DFT results

CrNiNa<sub>2</sub>F<sub>7</sub> in Imma, orthorhombic, -1.5% biaxial strain in the (001) plane, other dimensions held
functional: PBEsol
remark: doubtful
directional harmonic mean hole mass ⟨1/m<sub>h</sub>*⟩⁻¹: 5.986 m₀

SnZnP<sub>14</sub> in Pnma, orthorhombic, -3% uniaxial strain along [010]
functional: PET-MAD-S 1.6 (machine-learned potential)
elastic strain energy: 10.36 meV/atom
uniaxial stress (tension positive): -5.184 GPa

WMo2TaO8 in P2/m, +3.38% shear strain between [100] and [001]
functional: PBEsol
electronic density of states near the Fermi level (within about 0.4 eV): 0.415 states/eV per atom
elastic strain energy: 12.49 meV/atom
tangential stress: 10.74 GPa

PbRuBa<sub>2</sub>S<sub>6</sub> in P4/mmm, tetragonal, at 1 GPa
functional: PBEsol
net magnetization: 0.30 μB/atom

V<sub>2</sub>Se<sub>3</sub> in P-31c, trigonal
functional: r2SCAN
atomic volume: 20.4 A^3/atom

Ni<sub>2</sub>MoMnTi<sub>4</sub> in P4/mmm, tetragonal
functional: PBEsol
compression modulus: 181 GPa

Y2Ga4ScAlN8 in Amm2, -3% uniaxial strain along [001]
functional: r2SCAN
median optical transition energy: 6.444 eV

FeBaS<sub>2</sub>O<sub>8</sub> in P-3m1, trigonal
functional: HSE06
calculated electronic band gap: 3.85 eV

ZrO<sub>2</sub> in Pca2<sub>1</sub>, orthorhombic, +3% shear strain between [010] and [100]
functional: PBEsol
directional harmonic mean hole mass ⟨1/m<sub>h</sub>*⟩⁻¹: 2.076 m₀
elastic strain energy: 3.859 meV/atom
tangential stress: 3.647 GPa

NbAlCa<sub>2</sub>O<sub>6</sub> in Fm-3m, cubic
functional: HSE06
calculated smallest valence-to-conduction band gap at the same k-point: 4.612 eV
Hill shear modulus: 113.7 GPa
polycrystalline Young's modulus (Hill): 285.0 GPa
elastic constant C<sub>11</sub>: 343.9 GPa
elastic constant C<sub>12</sub>: 117.0 GPa
elastic constant C<sub>44</sub>: 113.8 GPa

ZnMn2TiO6 in R3, -1.5% biaxial strain in the (0001) plane
functional: r2SCAN+rVV10
max. atomic spin moment m<sub>s</sub>: 4.087 Bohr magnetons
elastic strain energy: 5.481 meV/atom
average in-plane stress (tensile positive): -5.857 GPa

VTl<sub>2</sub>SCl<sub>5</sub> in I4mm, tetragonal, +2% biaxial strain in the (001) plane
functional: HSE06
calculated electronic band gap: 2.03 eV